1. pristine Si-terminated (0001) surface of R-3m CaSi2, cleaved so that the top layer lies 0.95 Å above the next layer, (Si), 1×1 cell: PBEsol + Boltzmann transport (remark: the same calculation in r2SCAN missed its lab check on pure metals) diffuseness 1 - p of electron scattering (share of drift momentum lost, 0 if specular) 0.144, added resistivity times thickness per surface of a thick film 4.18 μΩ cm nm, diffuseness 1 - p of electron scattering (share of drift momentum lost, 0 if specular) (before relaxation) 0.144, added resistivity times thickness per surface of a thick film (if it were fully diffuse) 29.00 μΩ cm nm
2. the aqueous reaction Si(NH2)3(N(SiH3)2) + H2SO4 → Si(NH2)3(OS(O)2(OH)) + SiH3(NHSiH3), undissociated molecules at 1 mol/L in pure water, no explicit solvent: DLPNO-CCSD(T)/CBS//B3LYP-D4 plus ωB97M-V/SMD solvation (remark: checked against only a few measurements) Gibbs energy of reaction at 25 °C -118.1 kJ/mol